According to SOGGA, C14H14N4S6 (P-1) (remark: doubtful: it includes the strain energy of another functional's geometry) has a ΔE_f of 0.0 eV per atom.
At the GAM level, Cu₄Sc₃ (I4/mmm, no. 139) (remark: doubtful: it includes the strain energy of another functional's geometry) shows a ΔE_f of -0.1 eV per atom.
At the LDA level, C₂PbSeZr₄ (P6̄m2, no. 187) (remark: doubtful: it includes the strain energy of another functional's geometry) shows a ΔE_f of -1.1 eV per atom.
According to WC, Ca₂Se₂Te (I4/mmm, no. 139) (remark: doubtful: it includes the strain energy of another functional's geometry) has a ΔE_f of -1.4 eV per atom.
According to HSE06, Fe7Pb (I4/mmm) (remark: doubtful: it relaxed to a cell whose proportions differ from the given one's by over 8%) has a ΔE_f of 0.1 eV per atom.
At the LDA level, Cu₂Si₂Zn (C2/m, no. 12) shows a ΔE_f of 0.1 eV per atom.
According to SevenNet-0 (machine-learned potential), Sr2ScTaO6 (P4/mmm) has a ΔE_f of -3.2 eV per atom.
At the TPSS level, CPb₆Si₃ (R3m, no. 160) (remark: doubtful: it includes the strain energy of another functional's geometry) shows a ΔE_f of 0.8 eV per atom.
At the TPSS level, CaCd₂SSe₂ (Imm2, no. 44) shows a ΔE_f of -1.0 eV per atom.
According to PET-MAD-S 1.6 (machine-learned potential), ordered PbZr₀.₅Ti₀.₅N₂ (P4mm, no. 99) has a ΔE_f of -0.8 eV per atom.
According to mBEEF, Co₄InSc₅ (P4/mmm, no. 123) (remark: doubtful: it includes the strain energy of another functional's geometry) has a ΔE_f of -0.5 eV per atom.
At the r²SCAN level, Ru4PtGa5 (P4/mmm) shows a ΔE_f of -0.4 eV per atom.
According to PET-OMat-S+D3(BJ) (machine-learned potential), ordered Ga₀.₂Al₀.₈As₀.₄Sb₀.₆ (I4̄m2, no. 119) has a ΔE_f of -0.1 eV per atom.
At the TM level, Bi₂C₄O₁₆Rb₆S (Fd3̄, no. 203) (remark: doubtful: it includes the strain energy of another functional's geometry) shows a ΔE_f of -1.5 eV per atom.
According to HSE06, TlSbF8 (Amm2) has a ΔE_f of -2.1 eV per atom.
At the PBEsol level, La₄P₂SSb (P2/m, no. 10) shows a ΔE_f of -1.7 eV per atom.
According to PET-OMat-S (machine-learned potential), PS₄Sb₃Tl₄ (Cm, no. 8) has a ΔE_f of -0.2 eV per atom.
At the N12 level, AlRhU (P6̄2m, no. 189) shows a ΔE_f of -0.6 eV per atom.
At the rVV10 level, BrCrTe (R3m, no. 160) shows a ΔE_f of -0.6 eV per atom.
At the SCAN+rVV10 level, BaP₂Ti (Cmcm, no. 63) shows a ΔE_f of -1.2 eV per atom.
According to r²SCAN, ordered Cd₀.₆Zn₀.₄S (I4̄m2, no. 119) has a ΔE_f of -0.9 eV per atom.
According to PBEsol, Al₃In₄P₄Sb₃ (R3m, no. 160) has a ΔE_f of -0.2 eV per atom.
At the MACE-MPA-0 (machine-learned potential) level, ordered LaCd₀.₅Zn₀.₅PO (P4̄m2, no. 115) shows a ΔE_f of -1.9 eV per atom.
According to MACE-MPA-0 (machine-learned potential), Ag₄Al₃ (I4mm, no. 107) has a ΔE_f of 0.0 eV per atom.
At the r²SCAN level, Ga₃S₄ (C2/m, no. 12) shows a ΔE_f of -0.6 eV per atom.
At the MACE-MPA-0 (machine-learned potential) level, Al₄GaN₂P₃ (I4̄m2, no. 119) shows a ΔE_f of -0.7 eV per atom.
According to SevenNet-0 (machine-learned potential), Ta2WVS8 (P3m1) (remark: doubtful: it includes the strain energy of another functional's geometry) has a ΔE_f of -0.9 eV per atom.
According to PBEsol, AgHg₂InS₂Se₂ (P1, no. 1) has a ΔE_f of -0.3 eV per atom.
According to PBEsol, spinel tricobalt tetraselenide has a ΔE_f of -0.3 eV per atom. As measured, Co0.75Se (alloy, γ) has a formation enthalpy of -71.4 kJ/mol (873 K result recalculated to 298 K with estimated heat capacity, isopiestic vapour pressure).
According to PET-OMat-S (machine-learned potential), CoGaSm (P4/nmm, no. 129) has a ΔE_f of -0.4 eV per atom.
According to rev-vdW-DF2, ordered WVS₂.₅Te₁.₅ (Pm, no. 6) has a ΔE_f of -0.7 eV per atom.
At the LDA level, CuRuSrZn (R3m, no. 160) (remark: doubtful: it includes the strain energy of another functional's geometry) shows a ΔE_f of 0.1 eV per atom.